Simulation summary

Compound & System & Theory & Remark & Result \\
\hline
cubic antiperovskite Ca3AuN & after r2SCAN structural relaxation & HSE06 + Boltzmann transport with a constant mean free path & the same calculation in r2SCAN missed its lab check; the mean Hall coefficient's sign depends on the scattering that is assumed & ordinary weak-field Hall coefficient at 295 K (negative if electron-like) -1.09 ×10⁻¹⁰ m³/C \\
O vacancy with one H inside, in amorphous InZnO (cation ratio In:Zn = 1:3) & site average & DD-PBE0 & a learned potential made the glass; not checked against measurements; in r2SCAN it would probably ionise first at some sites & lowest single-hop barrier (charge +1, from H on metal to a hydroxyl) 1.25 eV \\
amorphous InGaZnO4 & O atom (bonded to 2 In, 1 Ga and 1 Zn; 3.57 Å from the defect) at an O vacancy (charge 0; the missing O was bonded to 3 In and 1 Ga; nearest metals In at 1.8 Å, In at 2.0 Å, In at 2.2 Å, Ga at 2.4 Å and Ga at 3.3 Å) & r2SCAN & such values missed their lab check; a learned potential made the glass & quadrupole coupling C_Q of ¹⁷O -3.11 MHz; field-gradient asymmetry η 0.29 \\
one adsorbed Mo atom on the bare (100) surface of TaC & - & transition-state theory on rev-vdW-DF2 with r²SCAN+rVV10's prefactor & the same calculation in r2SCAN+rVV10 missed its lab check on barriers; only a scale, as the barrier is under 3 kT & rate per path of hopping in the easiest direction (400 °C) 8.2e+10 s⁻¹ \\